Simulation summary

compound & system & theory & remark & result \\
\hline
pristine (100) surface of TiN & reaction [C2H6N]* + WCl5 → Cl* + [C2H6N]WCl4* at a full inhibitor layer of bis(dimethylamino)dimethylsilane (bound by SiMe2(NMe2)2 → SiC4H12N* + C2H6N*; 1.1 per nm²), 1.78 nm² cell, gas at 10 Pa & transition-state theory on optB88-vdW//r2SCAN+rVV10 & not checked against measurements; from a constrained structure, not a true saddle; its electronic state is in doubt; no saddle was found; with estimated vibrations & lg of the reactive collision probability at the surface at 400 °C 0.0 \\
amorphous Si3N4 with 4.3 NH2 and 4.3 NH per nm², carrying the product of N-H* + Ru(EtCp)(NC4H4) → N-Ru(EtCp)* + pyrrole & H2 adsorbed, 1.16 nm² cell & transition-state theory on optB88-vdW//r2SCAN+rVV10 & not checked against measurements; one patch of a glass that a learned potential made; the precursor's own reaction is doubtful; the slab has a lower form & activation energy of non-dissociative desorption at 250 °C (Arrhenius) 0.04 eV; log10[k_des,mol (s⁻¹)] at 150 °C 12.4; log10[k_des,mol (s⁻¹)] at 250 °C 12.5; log10[k_des,mol (s⁻¹)] at 350 °C 12.5; log10[k_des,mol (s⁻¹)] at 450 °C 12.6 \\